Simulation summary

rev-vdW-DF2 predicts that a bilayer of α-In2Se3 (fourfold side up) on α-In2Se3 (fourfold side down) midway between AbBcA BaCcB and AbBcA CbAaC stacking (at -1% biaxial strain, sites lettered from the bottom, anions in capitals) (remark: not checked against measurements; a layer's own planes slip at some shifts, so it may keep its form only by symmetry; sensitive to the choice of valence shells) has an energy relative to AbBcA BaCcB stacking of 22.20 meV per unit cell and an interlayer spacing between the facing atomic planes of 3.087 Å.